At the r²SCAN level, MgCdC₃ [P2/c, no. 13] (2/2 superlattice) shows a density of 4.746 g/cm³, a mean distance to the nearest neighbour of 1.722 Å, a lattice constant a of 5.229 Å, a lattice constant b of 9.447 Å, a lattice constant c of 5.139 Å and a β of the conventional cell of 107.8 °.
According to r²SCAN, TiCo₂Cu [P4/mmm, no. 123] (remark: doubtful) has a transverse speed of sound in a polycrystal of 3.566 km/s and an elastic Debye temperature of 520.8 K.
According to PET-OMat-S (machine-learned potential), Ru₂CuAl₂ [I4mm, no. 107] has a volume of 13.4 Å³ per atom.
According to MS2, SrPb₂ [P3̄m1, no. 164] has a computed band gap of 0.00 eV.